First-principles data

Cu2ZnI4 (space group P-42m), neutral copper-on-zinc antisite, relative to the pure elements, supercell of 28 atoms / r²SCAN / E_f 1.20 eV
perovskite GdVO3 / r²SCAN (remark: not the ground state) / magnetic moment 1.80 Bohr magnetons per atom
MoIr8 (space group I4/mmm), (100) surface, 8.1 Å film / r²SCAN / average distance from each atom to its closest neighbor 2.607 Å / geometric slab thickness excluding atomic radii 6.605 Å / closest atom–atom distance 2.571 Å
Hf5CuZn4 (space group P4/mmm), neutral vacancy on the zinc sublattice (site 2 of 2), periodic cell with 40 atoms / r²SCAN / N(E) within ~0.4 eV of EF 0.676 states/eV per atom